First-principles data

Compound & System & Theory & Remark & Reaction energy of the ligand's uptake [eV] \\
\hline
HfO2(-111) (monoclinic, fluorinated surface, 18.3 F/nm²) & reaction Hf(py)* + pyridine(g) → Hf(py)2* (py = pyridine) at a top Hf atom (originally bonded to 6 F; already out on the surface, 6.3 Å from its lattice site), rebuilt surface geometry, in-plane cell area 1.31 nm² & RPBE//r²SCAN+rVV10 & not checked against measurements; crowded by its periodic images; the surface has many rebuilt forms, and lower ones may exist; the surface is metastable, as it has a lower form & -0.89 \\
alpha-AlF3 (01-12), 6-fold coordinated site & reaction Al(N2H4)* + N2H4(g) → Al(N2H4)2* at a top Al atom (originally bonded to 6 F), surface unit cell of 1.92 nm² & RPBE//r²SCAN+rVV10 & not checked against measurements; a state may be metastable & 0.30 \\
β-ZrF4(100) & reaction Zr(N2H4)* + N2H4(g) → Zr(N2H4)2* at a top Zr atom (originally bonded to 6 F), 1.54 nm² cell & ωB97M-V//r²SCAN+rVV10 & not checked against measurements; a state may be metastable & -1.09 \\
GaF3(01-12) at its fivefold site & reaction Ga* + pyridine(g) → Ga(py)* (py = pyridine) at a top Ga atom (originally bonded to 5 F), surface unit cell of 2.01 nm² & RPBE//r²SCAN+rVV10 & not checked against measurements & -1.03 \\